[HSE06 at r2SCAN's lattice] c-boron nitride, pair made of a S atom occupying a N lattice site and a H interstitial defect (S(N)–Hᵢ), charge 0, C3v symmetry, local vibrational mode: the 2nd highest of 2, a bend or wag of H across its bond to B, 2-fold degenerate: vibrational frequency in the harmonic approximation = 1938 cm-1
[DFT-r2SCAN] RuSi (ruthenium monosilicide) (Pm3̄m), under a constant hydrostatic pressure of 8 GPa, in tension along [111], other stresses relaxed, stress and strain counted from the hydrostatic state (remark: past the first instability in r2SCAN): smallest Christoffel matrix eigenvalue ρv² over all directions at 10% tensile strain = 71.2 GPa, smallest Christoffel matrix eigenvalue ρv² over all directions at 17.5% tensile strain = 29.8 GPa